Computed values

Holes in PbS3 (P21/m, monoclinic) was studied in r²SCAN + spin-orbit coupling (remark: The undoped crystal's own electrons and holes change the coefficient by 10 μV/K or more up to 10¹⁸ per cm³ at 600 K and up to 10¹⁹ at 900 K, and the second set's often at heavier doping and lower temperature too. Those values hang on the gap, and on giving electrons and holes the same relaxation time. r2SCAN usually makes a gap too narrow. HSE06 gives these bands a gap of 0.60 eV), where its Seebeck coefficient at 600 K (doping 1e+18 per cm³) equals 211 μV/K, its Seebeck coefficient at 600 K (doping 1e+19 per cm³) equals 281 μV/K, its Seebeck coefficient at 600 K (doping 1e+20 per cm³) equals 122 μV/K and its Seebeck coefficient at 600 K (doping 1e+21 per cm³) equals 58 μV/K.
NiMnF6 (R-3, rhombohedral) (at T = 600 K) was studied in r²SCAN+U, where its lattice thermal conductivity within one 100 nm grain (a) equals 3.3 W/(m K), its lattice thermal conductivity within one 100 nm grain (b) equals 3.3 W/(m K) and its lattice thermal conductivity within one 100 nm grain (c) equals 4.5 W/(m K).
Within r2SCAN, Zr2RuPtBi2 (I-42d, tetragonal) (at T = 300 K) is found to have a lattice thermal conductivity (a) of 8.5 W/(m K), a lattice thermal conductivity (b) of 8.5 W/(m K) and a lattice thermal conductivity (c) of 8.0 W/(m K).
Within HSE06, the fluorine 1s core state in Ag3SbBr2F6 (C2/m, monoclinic) is found to have a binding energy from the valence band top of 682.89 eV.
Within r2SCAN, Ru3IrO8 (Immm, orthorhombic) (at T = 600 K) is found to have a frequency below which heat is carried (50%) of 95 cm-1 and a frequency below which heat is carried (90%) of 230 cm-1.
Within r2SCAN, AgAl3As2Te2 (P-4m2, tetragonal) is found to have a refractive indices for light polarised (across c) of 2.805 and a refractive indices for light polarised (along c) of 2.877.
Within r2SCAN, Cu2O (Pn-3m) is found to have a mean linear thermal expansion (100 K) of -3.3 ppm/K, a mean linear thermal expansion (200 K) of -2.0 ppm/K, a mean linear thermal expansion (300 K) of -0.7 ppm/K, a mean linear thermal expansion (400 K) of 0.1 ppm/K, a mean linear thermal expansion (500 K) of 0.6 ppm/K and a mean linear thermal expansion (700 K) of 1.0 ppm/K. In the lab, it shows a linear thermal expansion coefficient of 0.93 10⁻⁶/K (cuprite, 313 K).
Mg5In2 (Ibam, orthorhombic) was studied in r2SCAN, where its resistivity at 300 K (a) equals 17 μΩ cm, its resistivity at 300 K (b) equals 14 μΩ cm and its resistivity at 300 K (c) equals 16 μΩ cm.